Calculated properties

Within PET-OMAD-S (machine-learned potential), Ca4Pt4ZnCd in Pmmm, No. 47 (superlattice with a 1 + 1 repeat) is found to have a volume of 21.1 Å³/atom. Within DFT (PBEsol), Ag2O3 in Fdd2, No. 43 is found to have a hole mass (harmonic mean over directions) of 2.782 m_e. GeSSe in C2/m, No. 12 was studied in rev-vdW-DF2, where its hole mass (harmonic mean over directions) equals 1.362 m_e. Hf2CuPd in P21/m, No. 11 (superlattice with a 2 + 2 repeat) was studied in DFT (r2SCAN), where its density equals 12.57 g/cm³, its mean distance to the nearest neighbour equals 2.714 Å, its lattice constant a equals 6.297 Å, its lattice constant b equals 3.333 Å, its lattice constant c equals 6.634 Å and its β of the conventional cell equals 90.39 °. CaMgPb2P4 in I-4 (3 + 3 superlattice) was studied in DFT (PBEsol), where its volume equals 28.3 Å³/atom. Within WC, Nb3Zn in Pm-3n, No. 223 is found to have a density of states within about 0.4 eV of the Fermi level of 1.301 states/eV per atom. Within DFT (r2SCAN), Gd4BiSbO4 in P4/mmm (1 + 1 superlattice) is found to have a longitudinal speed of sound in a polycrystal of 3.809 km/s, a transverse speed of sound in a polycrystal of 2.049 km/s and an elastic Debye temperature of 248.6 K. Nb2Ti2MoWCo2 in P4mm, No. 99 (superlattice with a 1 + 1 repeat) was studied in PET-OMat-S (machine-learned potential), where its volume equals 15.2 Å³/atom. Within N12, Pd2NiPtSi2 in P21/m (2 + 2 superlattice) is found to have a density of states within about 0.4 eV of the Fermi level of 0.204 states/eV per atom. Within DFT (r2SCAN), Mg4NiPdAl2 in P-6m2, No. 187 (superlattice with a 3 + 3 repeat) is found to have a formation energy of -0.36 eV/atom. RuB2 in Pmmn, No. 59 was studied in AM05, where its density of states within about 0.4 eV of the Fermi level equals 0.254 states/eV per atom. SrAg2Al in Cmcm, No. 63 was studied in WC, where its density of states within about 0.4 eV of the Fermi level equals 0.516 states/eV per atom. Within DFT (PBEsol), SrAuZn in Pnma, No. 62 is found to have a calculated band gap of 0.00 eV. Within DFT (r2SCAN), TaAlSi in P21/m (4 + 4 superlattice) is found to have a volume of 15.4 Å³/atom. Within DFT (PBEsol), Sc4As2BiSb in R-3m, No. 166 (superlattice with a 1 + 1 repeat) is found to have a formation energy of -1.12 eV/atom. Within DFT (LDA), a nanosheet of InSb2Se (parallel bilayer, Sb-on-In stacking) (remark: doubtful) is found to have a work function of 5.36 eV. Co2CuAl3 in Cmmm, No. 65 was studied in SOGGA, where its density of states within about 0.4 eV of the Fermi level equals 0.533 states/eV per atom. LuAgTe2 in P-3m1, No. 164 was studied in DFT (r2SCAN), where its calculated band gap equals 0.97 eV. Within MS-PBEl, Ti3Nb3Si2 in Pmm2 (1 + 1 superlattice) is found to have a density of states within about 0.4 eV of the Fermi level of 0.865 states/eV per atom. Within DFT (LDA), a nanosheet of CaTlSCl (parallel bilayer, Tl-on-Ca stacking) (remark: doubtful) is found to have an electron affinity of 6.13 eV. Within DFT (LDA), CuCrTe2 in R-3m (remark: doubtful: it includes the strain energy of another functional's geometry) is found to have a formation energy of 0.34 eV/atom. Within PET-OMat-S (machine-learned potential), Zr4CoIr in I422, No. 97 is found to have a volume of 19.5 Å³/atom. La2FeRuAl6 in P4/mmm, No. 123 (superlattice with a 2 + 2 repeat) was studied in hybrid DFT (HSE06), where its density of states within about 0.4 eV of the Fermi level equals 0.239 states/eV per atom. Within DFT (r2SCAN), Zr2PtCo3Si2Ge2 in Pmm2, No. 25 (superlattice with a 1 + 1 repeat) is found to have a mean distance from Ge to its 4 nearest neighbours of 2.331 Å. Ag2Pt in P-3m1 was studied in DFT (PBEsol), where its density of states within about 0.4 eV of the Fermi level equals 0.361 states/eV per atom. MgMnW2O8 in P-1 (2 + 2 superlattice) was studied in mTASK (remark: not the ground state), where its magnetic moment equals 0.42 μB/atom. Within DFT (PBEsol), TiNbFe3Pt3 in Pmmm, No. 47 (superlattice with a 2 + 2 repeat) is found to have a formation energy of -0.51 eV/atom. Ca3MgN in Pm-3m, No. 221 was studied in hybrid DFT (HSE06), where its bulk modulus equals 45 GPa. Within MACE-MPA-0 (machine-learned potential), Fe3Co2Ir2Cu in P4/mmm, No. 123 (superlattice with a 2 + 2 repeat) is found to have a bulk modulus of 201 GPa. CrMoB3 in C2/m (2 + 2 superlattice) was studied in DFT (r2SCAN), where its calculated band gap equals 0.00 eV. BeMgCdSSe2 in Pmm2, No. 25 (superlattice with a 1 + 1 repeat) was studied in GW (G₀W₀@HSE06), where its calculated band gap equals 3.24 eV. K2AlInSb2 in Cm (3 + 3 superlattice) was studied in hybrid DFT (HSE06), where its mean distance from In to its 4 nearest neighbours equals 2.910 Å and its mean distance from Al to its 4 nearest neighbours equals 2.776 Å.